Computed values

Q: What does r2SCAN give for SrCu3O3 (space group C2/m)?
A: The formation energy from the elements is -1.29 eV atom⁻¹.

Task: estimate the HSE06 result for CaB4O7 (space group P41212).
Answer: formation energy from the elements -2.69 eV atom⁻¹
Measurements on CaB4O7 (P21/c) find a formation enthalpy of -3360.3 kJ/mol (single crystal, 298 K).

Task: estimate the HSE06 result for Ni6CoMn8O23F (space group No. 1).
Answer: formation energy from the elements -1.60 eV atom⁻¹

Q: What does r²SCAN+rVV10 give for Mg2Ti2Se5 (space group No. 12)?
A: The formation energy from the elements is -1.38 eV atom⁻¹.

Task: estimate the r²SCAN+rVV10 result for CoC (space group No. 63).
Answer: formation energy from the elements 0.67 eV atom⁻¹

Task: estimate the r²SCAN+rVV10 result for GeS3 (space group No. 24).
Answer: formation energy from the elements -0.23 eV atom⁻¹

Task: estimate the r2SCAN result for Cu2ZrO5 (space group C2/m).
Answer: formation energy from the elements -1.62 eV atom⁻¹

Task: estimate the r²SCAN+rVV10 result for (AsF3)(BF3) (space group No. 19).
Answer: formation energy from the elements -2.64 eV atom⁻¹

Q: What does r2SCAN give for Mn4OsIr2Ga (space group No. 123)?
A: The formation energy from the elements is -0.36 eV atom⁻¹.

Q: What does r2SCAN give for Ti3CrMn2C (space group No. 227)?
A: The formation energy from the elements is -0.37 eV atom⁻¹.

Q: What does r²SCAN+U give for CaVSiO4F (space group No. 15)?
A: The formation energy from the elements is -3.21 eV atom⁻¹.

Task: estimate the r2SCAN result for LaN (space group No. 221).
Answer: formation energy from the elements -0.93 eV atom⁻¹
Experiment gives LaN (Fm-3m) a formation enthalpy of -299.4 kJ/mol (298 K).